First-principles data

diamond cubic Si, interstitial iridium atom, charge 0, spin 1/2, about Cs symmetry, nucleus: Si with 4 Si at 2.36 to 2.37 Å, 5.95 Å from the atom with the most spin, mean of 2 alike; r²SCAN on HSE06 geometries (remark: the isotropic part lacks core polarization); ²⁹Si isotropic hyperfine coupling constant: -11.5 MHz; ²⁹Si dipolar hyperfine coupling T (A∥ = a_iso + 2T): -2.15 MHz